{"formula": "MoW2Si6", "sg": "C222, no. 21", "case": "(100) in-plane biaxial strain of +1.6%", "xc": "r²SCAN", "lattice constant a [Å]": 4.548, "lattice constant b [Å]": 8.068, "lattice constant c [Å]": 6.705, "density [g/cm³]": 8.533, "mean distance to the nearest neighbour [Å]": 2.588, "shortest distance from Mo to its first shell of neighbours [Å]": 2.597}
{"formula": "MgCd2ZnTe4", "sg": "Cm", "case": "+2% biaxial strain in the (001) plane", "xc": "GGA-PBE", "lattice constant a [Å]": 15.51, "lattice constant b [Å]": 4.672, "lattice constant c [Å]": 7.825, "density [g/cm³]": 4.928, "mean distance to the nearest neighbour [Å]": 2.784, "shortest distance from Cd to its first shell of neighbours [Å]": 2.852}
{"formula": "Hf2ZrTiN4", "sg": "P2/m", "xc": "GGA-PBE", "lattice constant a [Å]": 5.500, "lattice constant b [Å]": 3.185, "lattice constant c [Å]": 5.503, "density [g/cm³]": 10.09, "mean distance to the nearest neighbour [Å]": 2.234, "β of the conventional cell [°]": 109.6}
{"formula": "MgSiO3", "sg": "R3c, no. 161", "experiment": "MgSiO3 (enstatite, Pbca): density 3190 kg/m³, or 3.19 g/cm³", "xc": "GGA-PBEsol", "lattice constant a [Å]": 4.846, "lattice constant c [Å]": 12.42, "density [g/cm³]": 3.960, "mean distance to the nearest neighbour [Å]": 1.811, "shortest distance from Si to its first shell of neighbours [Å]": 1.763, "longest distance from Si to its first shell of neighbours [Å]": 1.857}
{"formula": "YSc2In2N5", "sg": "Imm2", "case": "-1% biaxial strain in the (001) plane", "xc": "r²SCAN", "lattice constant a [Å]": 3.252, "lattice constant b [Å]": 4.634, "lattice constant c [Å]": 16.44, "density [g/cm³]": 6.415, "mean distance to the nearest neighbour [Å]": 2.278, "shortest distance from Sc to its first shell of neighbours [Å]": 2.255}
{"formula": "Re2S3Se", "sg": "P3m1, no. 156", "case": "at 1.5 GPa", "xc": "r²SCAN+D3(BJ)", "lattice constant a [Å]": 3.201, "lattice constant c [Å]": 12.01, "density [g/cm³]": 8.531, "mean distance to the nearest neighbour [Å]": 2.402, "mean distance from the Re site to its 6 nearest neighbours [Å]": 2.420}
{"formula": "FeCaOS", "sg": "Cmc2_1, no. 36", "case": "(001) in-plane biaxial strain of -1.5%", "xc": "GGA-PBE", "lattice constant a [Å]": 3.689, "lattice constant b [Å]": 6.418, "lattice constant c [Å]": 11.28, "density [g/cm³]": 3.582, "mean distance to the nearest neighbour [Å]": 2.074, "shortest distance from O to its first shell of neighbours [Å]": 1.883}
{"formula": "Fe2S3", "sg": "R-3c", "case": "-0.8% biaxial strain in the (0001) plane", "experiment": "unstrained Fe2S3 (phase not stated): density 4.3 g/cm³ (293 K)", "xc": "GGA-PBE", "lattice constant a [Å]": 5.788, "lattice constant c [Å]": 14.10, "density [g/cm³]": 5.061, "mean distance to the nearest neighbour [Å]": 2.239, "shortest distance from Fe to its first shell of neighbours [Å]": 2.239, "longest distance from Fe to its first shell of neighbours [Å]": 2.253}